{"compound": "cubic Fr2NaScI6", "space_group": "Fm-3m, no. 225", "method": "r2SCAN+rVV10", "E above hull [meV per atom]": 9, "ρ_calc [g/cm³]": 5.01, "ΔE_f with SOC [eV atom⁻¹]": -1.578}
{"compound": "hexagonal V4AuGeC2", "space_group": "P-6m2, no. 187", "method": "DFT (r2SCAN)", "minimum V–C interatomic distance [angstrom]": 2.00, "minimum V–Ge interatomic distance [angstrom]": 2.62, "minimum V–Au interatomic distance [angstrom]": 2.81}